## GdYP2 [R-3m]
DFT-r2SCAN results
magnetization: 0.87 T
DOS spin polarization at EF: 48 %

## triclinic C₂₀H₁₉N [P1̄]
r2SCAN+rVV10 results
computed band gap: 3.3 eV

## rhombohedral ordered PdGa₀.₂₅Al₀.₇₅ [R3]
DFT-r2SCAN results
E_form: -0.9 eV per atom

## orthorhombic HfCuIn [Cmcm]
DFT-r2SCAN results
reflectivity at 450 nm: 48 %
reflectivity at 550 nm: 53 %
reflectivity at 633 nm: 53 %
reflectivity at 650 nm: 53 %